Calculated properties

Task: estimate the r2SCAN with HSE06 band edges result for the point defect $\mathrm{P_{N}}$ in zinc-blende BN (in the growth that favours it most).
Answer: ΔH$_{f}$ (E$_{F}$ = E$_{VBM}$ + E$_{g}$/2) 5.50 eV

Task: estimate the DFT-r2SCAN result for BaB$_{5}$O$_{7}$F$_{3}$ (Cmc2$_{1}$, No. 36).
Answer: 1D u$_{rms}$(Ba) at 298 K 0.099 angstrom, 1D u$_{rms}$(B) at 298 K 0.102 angstrom, 1D u$_{rms}$(O) at 298 K 0.117 angstrom and 1D u$_{rms}$(F) at 298 K 0.151 angstrom